amorphous Al₂O₃ film on amorphous InGaZn₄O₇, added Zn atom (bonded to 4 O at 1.89 to 2.24 Å; 0.2 Å into the amorphous InGaZn4O7 from the interface) at Zn on Al's site (charge -1; 0.2 Å into the amorphous InGaZn4O7 from the interface) in a stack by HSE06 (remark: one small model of the interface) => IAO partial charge on Zn in the ground state 1.52 e
solid Zn(C18H24N3)2 (C18H24N3 has SMILES CC(C)(C)c1cccc([N-]c2cccc(C(C)(C)C)n2)n1), molecular crystal, space group P21, 4 formula units per primitive cell by r2SCAN-D4//rev-vdW-DF2 (remark: the same calculation in rev-vdW-DF2 missed its lab check on differences between like compounds) => vibrationless sublimation energy Δ_subE at 0 K 175.0 kJ/mol, latent heat of sublimation at 298 K, estimated by subtracting 2RT from the static energy 170.0 kJ/mol, D4 dispersion contribution to the static sublimation energy 127.8 kJ/mol
uncoated rutile-phase TiO₂(110), ordered monolayer of the carboxylic acid C12H22O2 (R-COOH → RCOO* + H*, R = undec-10-enyl, H* on a surface anion), 3.49 molecules/nm², 2 per cell by r2SCAN+rVV10 on rev-vdW-DF2 geometries (remark: this kind of calculation missed its lab check; sensitive to the slab's thickness; such changes were mostly too negative; protons moved, so the layer isn't quite the equation's product) => vacuum level shift ΔE_vac on coating, excluding band bending -1.46 eV
product complex of the gas-phase ligand exchange Co(tmeda)Cl2 + SiH2I2 → Co(tmeda)ClI + SiH2ClI, quartet; tmeda: tetramethylethylenediamine by PW6B95-D3(BJ)//ωB97X-D3(BJ) (remark: not checked against measurements) => relative enthalpy ΔH at 298 K (isolated reactants taken as zero) -55.2 kJ/mol
F loss from MoF₆* to give MoF₅* and F* on the Si-terminated (112) facet of tetragonal-phase MoSi₂ already carrying 19.4 Mo adatoms per nm², supercell area of 1.24 nm² by rev-vdW-DF2 (remark: further bonds break past the saddle) => length of the breaking Mo-F bond in the transition state 2.43 Å, modulus of the imaginary harmonic frequency of the transition structure on a rigid slab 220 cm^-1, q_ads(TS), net Bader charge -2.08 e, ZPE correction to the forward barrier -0.02 eV
ZrB2 (P6/mmm), interstitial Pt by RPBE on r2SCAN geometries (remark: not checked against measurements; may not be converged with the cell's size; it pushes an atom of B off its site) => heat of solution of Pt from bulk platinum 7.02 eV
hydroxylated monoclinic ZrO2(-111), with 4.5 bridging OH per nm², C atom (bonded to 3 H and N; one of 2 alike) of intact adsorbed HNMe2, coverage 0.75 per nm² by PBEsol ΔSCF on r2SCAN+rVV10 geometries (remark: its lab check passed, but had no case like this) => EB(C 1s) (adsorbate-free surface E_vac = 0, calibrated to one experimental line) 290.57 eV
3C-silicon carbide, iron replacing silicon (Fe_Si), 3C polytype, charge 0, spin 2, about C3v symmetry, nucleus: Si with 4 C at 1.86 to 1.89 Å, 3.09 Å from the atom with the most spin, mean of 6 alike by r2SCAN on HSE06 geometries (remark: may be spin-contaminated; the isotropic part lacks core polarization) => isotropic HFCC of ²⁹Si -5.95 MHz, silicon-29 dipolar hyperfine coupling constant (A∥ − A_iso)/2 -0.79 MHz
H–Si(100)(2×1) with one Si–H bond per dimer atom, band of the antisymmetric Si-C stretch of CH3 bonded to Si (mixed with the rock of CH3 bonded to Si; 2 modes per cell) at the reacting site after the step Si-H* + SiMe3(NMe2) → Si-SiMe3* + HNMe2, 1.2 nm² surface cell by r2SCAN+rVV10 (remark: the product may have lower forms) => bond length averaged over the stretching bonds 1.874 Å, Cartesian force constant of the bonded pair projected onto the bond axis 14.1 eV/Å², contribution of the assigned motion to the band 52 %
indium gallium oxide (amorphous, 3 In per 1 Ga), O atom (bonded to 2 In and 2 Ga; 3.80 Å from the defect) at interstitial H (charge +1; as a hydroxyl; nearest metals In at 2.5 Å, In at 2.7 Å, In at 2.9 Å, In at 3.2 Å and In at 3.3 Å) by LAK on r2SCAN geometries (remark: such values missed their lab check; a learned potential made the glass) => C_Q (e²qQ/h) of ¹⁷O 3.16 MHz
Sr- and Nb-codoped o-Hf₀.₅Zr₀.₅O₂ (Pca2₁), Sr at 6.25% and Nb at 12.5% of the cation sublattice, σ = 0, single SQS configuration, Hf₁₃Zr₁₃Nb₄Sr₂O₆₄ by PBEsol => average clamped static dielectric constant 29.0, static dielectric tensor component ε11 at fixed strain, with 1 along the long axis a 23.6, constant-strain static dielectric constant, b-axis component 33.4, εc at fixed strain (static, polar axis) 30.1
single Bi atom adsorbed on Mo(110) precovered with a (2×1) half monolayer of O in threefold hollows, before reaction with the surface by r2SCAN+rVV10 (remark: this method missed its lab check) => energy gain on adsorption of an isolated atom, E(slab) + E(free atom) − E(adatom/slab) 2.92 eV
Si₀.₅Ge₀.₅(100) with OH at each dimer's Si site and H at its Ge site, arranged on alternate sides of the dimer row, gain peak (mostly the antisymmetric C-H stretch of CH3 bonded to N; the lower in wavenumber of 2 such) in the infrared difference spectrum (after less before, reacting groups only, field normal to the surface, 20 cm-1 line width) of the step O-H* + Hf(NMe2)4 → O-Hf(NMe2)3* + HNMe2, 1.2 nm² surface cell by r2SCAN+rVV10 (remark: not checked against measurements; one random arrangement of the alloy; the product may have lower forms) => height-matched single-line IR intensity gained per simulation cell 130 km/mol
Ga₂O₃ in the amorphous state, H atom (neighbours Ga at 1.49 Å (which has 3 O); nearest O at 2.08 and 2.69 Å) at interstitial H (charge -1; as H on metal; nearest metals Ga at 1.5 Å, Ga at 2.5 Å, Ga at 2.8 Å, Ga at 3.2 Å and Ga at 3.4 Å) by HSE06 on r2SCAN geometries (remark: such values missed their lab check, which had only other elements; a learned potential made the glass; usually not the lowest form at this charge) => ²H QCC (C_Q) 0.095 MHz, EFG asymmetry parameter η 0.06
ferroelectric orthorhombic hafnium oxide, tantalum–zirconium complex (Ta_Hf–Zr_Hf), charge -1, spin 1, about C1 symmetry, nucleus: Hf with 7 O at 2.05 to 2.22 Å, 3.46 Å from the atom with the most spin by PBEsol on HSE06 geometries (remark: hardly checked against measurements for such a metal; the electron may be partly the host's own; the isotropic part lacks core polarization) => Hf-177 isotropic HFCC 11.3 MHz, axial part (A∥ − A_iso)/2 of the ¹⁷⁷Hf hyperfine tensor -0.39 MHz
diffusion of N within the plane of the Σ3 (112)/[1-10] symmetric tilt GB of FCC Rh by r2SCAN (remark: this method missed its lab check) => activation enthalpy of diffusion in the [1-10] direction, including any defect formation enthalpy 0.44 eV, activation enthalpy of diffusion in the [11-1] direction, including any defect formation enthalpy 1.44 eV, activation energy in the easiest direction minus the bulk value -0.79 eV, activation energy in the easiest direction minus the bulk value, plus the segregation energy -1.58 eV
alpha-quartz germanium dioxide, fluorine replacing oxygen (F_O), net magnetization 0 μB (q = +1), 1 μB (q = 0) by HSE06 (remark: one charge is never the lowest (negative U)) => E(+1/0) - E_VBM 4.72 eV, E_CBM - E(+1/0) 0.86 eV
reaction SiH3N(CH3)2* → SiH2N(CH3)2* + H* on Si-terminated PtSi(011) (axes b < a < c) precovered with 3.8 CH3 per nm², supercell area of 1.58 nm² by harmonic transition-state theory on RPBE//rev-vdW-DF2 (remark: may be too fast, as any rise to the separated fragments isn't counted; the reactant is unbound in this method, so this means little) => log10 k_fwd (s⁻¹) at 200 °C 7.4, log10 k_fwd (s⁻¹) at 300 °C 8.2, log10 k_fwd (s⁻¹) at 400 °C 8.8
CuAl2 (I4/mcm), free-standing 1.12 nm thick (101) film, 18 atomic layers, both faces Al-terminated and cut 0.34 Å above the next Cu layer, with 4.3 F atoms/nm² adsorbed in an ordered layer on the top face, 300 K, current along [1-1-1], by projection on atomic spheres by r2SCAN => ballistic conductance projected onto layer 12 from the top (Al), normalised to the total 3.9 %, ballistic conductance projected onto layer 13 from the top (Al), normalised to the total 3.1 %, ballistic conductance projected onto layer 14 from the top (Cu), normalised to the total 8.7 %, ballistic conductance projected onto layer 15 from the top (Al), normalised to the total 3.4 %, ballistic conductance projected onto layer 16 from the top (Al), normalised to the total 3.2 %, ballistic conductance projected onto layer 17 from the top (Cu), normalised to the total 8.2 %
phosphorus substituting for silicon with added hydrogen close to the interface between Si₄O₅N₂ and Si(001), at a depth of 7.7 Å in the Si from interface 1 by TASK (remark: one site in one model; its depth differs with its charge; the same calculation in HSE06 missed its lab check) => defect level (+2/0) above EV of silicon 0.02 eV
an adlayer of CuCp on Al/Cu-terminated η2-CuAl(001) (axes b < c < a), 1.48 nm² cell by RPBE//rev-vdW-DF2 (remark: not checked against measurements) => mean formation energy per adsorbate at 0.7 per nm², against Cu(s), CH₄(g) and H₂(g) 6.41 eV, mean formation energy per adsorbate at 1.4 per nm², against Cu(s), CH₄(g) and H₂(g) 6.51 eV, mean formation energy per adsorbate at 2.0 per nm², against Cu(s), CH₄(g) and H₂(g) 6.47 eV, mean formation energy per adsorbate at 2.7 per nm², against Cu(s), CH₄(g) and H₂(g) 6.59 eV, mean formation energy per adsorbate at 3.4 per nm², against Cu(s), CH₄(g) and H₂(g) 6.85 eV, mean formation energy per adsorbate at 4.1 per nm², against Cu(s), CH₄(g) and H₂(g) 7.04 eV
tetragonal Ru₂Al₃ (I4/mmm), solute Re atoms, Δμi ≤ 0 and vacancy E_f ≥ 0 as the only bounds on the rich limits, no limits from other compounds by optB86b-vdW on r2SCAN geometries (remark: the same calculation in r2SCAN missed its lab check) => equilibrium activation energy Q for diffusion via Ru vacancies in the Ru-rich limit, measured from its lowest-energy site 6.14 eV, Ru-rich equilibrium activation enthalpy of diffusion via V_Al, with its most stable site as the zero of energy 2.56 eV, Al-rich equilibrium activation enthalpy of diffusion via V_Ru, with its most stable site as the zero of energy 3.35 eV, equilibrium activation energy Q for diffusion via Al vacancies in the Al-rich limit, measured from its lowest-energy site 5.34 eV
amorphous Si3N4 with 4.3 NH2 and 4.3 NH per nm², band of the symmetric N-H stretch of weakly hydrogen-bonded NH2 bonded to Si (one mode per cell) at the reacting site after the step N-H* + Hf(NMe2)4 → N-Hf(NMe2)3* + HNMe2, 1.2 nm² cell by PBEsol (remark: one small patch, and a learned potential made the glass; the product may have lower forms) => bond length averaged over the stretching bonds 1.027 Å
amorphous In-Ga-Zn oxide (In:Ga:Zn = 3:2:1), In atom (bonded to 6 O; to 7 O without the defect; 3.73 Å from the defect) at an O vacancy holding one H (charge -1; as H on metal; the missing O was bonded to 1 In, 2 Ga and 1 Zn; nearest metals Ga at 1.8 Å, Ga at 2.2 Å, In at 2.5 Å, Ga at 3.0 Å and Zn at 3.2 Å) by LAK on r2SCAN geometries (remark: such values missed their lab check, which had only other elements; a learned potential made the glass; it may ionize in a larger cell; metals trap two of the electrons, and in HSE06 such forms are almost never as stable as charge +1; includes a lasting rearrangement of the glass) => ¹¹⁵In C_Q 164 MHz
hexagonal zirconium (Zr) (P6₃/mmc), substitutional cadmium atom (Cd_Zr) by r2SCAN => magnetic moment on the Cd atom 0 μ_B, defect relaxation volume -4.3 Å³, closest Cd-Zr contact 3.17 Å
aqueous complexation reaction [Rh(H₂O)₆]3+ + NH₂OH = [Rh(NH₂OH)(H₂O)₅]3+ + H₂O, ligand, in any protonation state: hydroxylamine by PBE0-D3(BJ)/SMD//B3LYP-D4 with 12 explicit outer waters (remark: the same calculation in ωB97M-V/SMD missed its lab check; the method's mean absolute error on like measurements is 3.3 log units) => log10 of the association constant at 25 °C 11.3
gaseous TiCl3(dmae), name: trichloro(2-dimethylaminoethoxo)titanium by binary-encounter-Bethe (BEB) theory on Hartree-Fock orbitals with an ωB97M-V threshold (remark: not checked against measurements) => electron-impact ionization rate constant (Maxwellian EEDF, Te = 2 eV) 3.5e-16 m³/s, electron-impact ionization rate constant (Maxwellian EEDF, Te = 3 eV) 3.5e-15 m³/s, electron-impact ionization rate constant (Maxwellian EEDF, Te = 5 eV) 2.7e-14 m³/s, electron-impact ionization rate constant (Maxwellian EEDF, Te = 10 eV) 1.6e-13 m³/s
additional O atom in a-Ru₄₆W₂₈N₂₆, in one cell, at the most stable site, with nearby atoms W 2.00, Ru 2.07, W 2.07, W 2.21 Å away, without zero-point energy by r2SCAN (remark: not checked against measurements; the glass itself settled at a site, which makes this unsure; a most stable site has a host atom moved to another place, and a lower one may have been missed; a learned potential made the glass) => lowest site solution energy per atom referenced to gaseous O₂ in its triplet state -2.29 eV
ML SnTe (structure type: SnS), zigzag-direction strain of +2%, laterally clamped, geometry optimization from a polar state by LDA (remark: not checked against measurements; it has no polar well) => lattice constant along the armchair (AC) axis 4.436 Å, in-plane lattice constant along zigzag 4.525 Å, thickness between the outermost atomic planes 3.09 Å, polar displacement of the metal atoms along the armchair direction 0.010 Å, σ_armchair (2D, tension positive) 0.54 N/m, zigzag-direction 2D stress (positive in tension) 0.98 N/m
Mg:ZrO₂, tetragonal P42/nmc, 3.12% cation-site substitution with 1.56% compensating and 3.12% additional uncompensated O-site vacancies, σ = 0, single SQS configuration, Zr₃₁MgO₆₁ by r2SCAN (remark: not checked against measurements) => shortest axis of the pseudocubic unit cell 5.085 Å, pseudocubic lattice parameter bpc, with apc ≤ bpc ≤ cpc 5.085 Å, longest pseudocubic lattice constant 5.200 Å
atom of copper replacing aluminum at the coincidence interface joining the (111) face of Al₃Sc to the (0001) face of titanium, area per solute 0.87 nm², surface cell ratio 1:4, relative rotation 0°, residual Ti strain -1.6% / -1.6% by PBEsol (remark: the same calculation in r2SCAN missed its lab check; an idealized interface, with no sites tried inside the Ti; the conductor would break within itself first) => change in ideal work of separation per segregant atom, Rice-Wang thermodynamic model, segregant on the Al₃Sc fracture surface (negative if embrittling) 0.19 eV
capacitor at V = 0 (film: wurtzite Zn₀.₆₇Mg₀.₃₃O (0001), both electrodes: TiC (111) with Ti termination), 8 cation planes thick, ordered alloy with zigzag chains of the rarer cation, rock-salt TiC strained to fit the film, single domain, at the interface that the polarization points away from by r2SCAN+rVV10 (remark: not checked against measurements; the electrode is strained by up to 6.1%; an interface reacted) => distance between the film's outermost cation plane and the first electrode plane 2.65 Å, Δz_buckling (first electrode layer) 0.00 Å, Bader charge per unit area of the electrode half nearer the interface 4.79 e/nm², mean Bader charge on the outermost oxygen atoms of the film -1.41 e, maximum vertical offset Δz of the film's O from its outermost cations (positive toward the electrode) 0.68 Å